Calculated properties

crystal, system, theory, remark, result
clean Rh(111) surface, "Ti atom (bonded to 4 O, and to Rh of the surface) of intact adsorbed Ti(OMe)4, adsorbed at an areal density of 1.01/nm²", PBEsol ΔSCF on r2SCAN+rVV10 geometries, "its lab check passed, but had no case like this; its calibration, in a metal, may not carry over; less sure for a transition metal in a compound", "Ti 2p3/2 binding energy (referenced to the Fermi level, calibrated to one measured line) 455.25 eV"
Al-terminated NiAl(100) with adsorbed AlH(N(CH3)2)2, -, r2SCAN+rVV10//rev-vdW-DF2, the same calculation in rev-vdW-DF2 missed its lab check, "adsorption energy E_ads (negative = bound) -3.70 eV; reaction energy to form it from solid aluminum and gaseous CH4, NH3 and H2 0.52 eV"
SiO2/Si0.5Ge0.5(001) strained to Si, "Si dangling bond (backed by two Si and one Ge, a centre of the Pb family) with added Cl near the interface, 0.9 angstroms inside the Si0.5Ge0.5 from interface 1", r2SCAN, one site in one model; shallow levels aren't counted; a lower structure may be missing, equilibrium defect charge state across the full band gap of Si0.5Ge0.5 0.00 e
α-cristobalite SiO2(101) with 4.9 single silanols per nm², "band of the umbrella of CH3 bonded to Si (3 modes per cell) at the reacting site before the step O-SiMe3* + GaMe3 → O-GaMe2* + SiMe4 (earlier: SiMe3(NMe2) binds at O-H and loses NMe2 as HNMe2), 1.6 nm² cell", r2SCAN+rVV10, such values missed their lab check in r2SCAN+rVV10, harmonic frequency ω of the band's lowest-frequency mode 1268 cm⁻¹; highest harmonic normal-mode frequency within the band 1279 cm⁻¹